The band of the rock of CH3 bonded to Si (the lower in wavenumber of 2 such; 3 modes per cell) at the reacting site after the step O-H* + SiMe3(NC4H8) → O-SiMe2(NC4H8)* + CH4 on Q³ α-cristobalite SiO2(101) surface (4.9 SiOH nm⁻²) (simulation cell of 1.6 nm²) was studied in r2SCAN+rVV10 (remark: such values missed their lab check in r2SCAN+rVV10; the product may have lower forms; less sure, as it couples to atoms that were held), where its mean harmonic wavenumber weighted by IR intensity equals 710 cm-1 and its harmonic frequency ω of the deuterated analog (D for H) equals 557 cm-1.